According to r2SCAN on r2SCAN+rVV10 geometries, a surface Hf atom (bonded to 6 O, and to I of the adsorbate; 1.6 Å below the adsorbate-free surface's top heavy atom; one of 3 alike) beside intact adsorbed HfI4 on hydroxylated monoclinic HfO2(-111), with 2.3 terminal OH and 2.3 bridging OH per nm² (coverage 0.76 per nm²) (remark: at best metastable, as a reacted form is lower; a bond of the surface opens) has a ground-state Bader charge of Hf of 2.64 e, a final-state partial charge on Hf from Bader analysis, including the charge of the core hole of 2.75 e and a difference between the highest and lowest initial-state Hf 4f7/2 shifts of like atoms of 0.28 eV.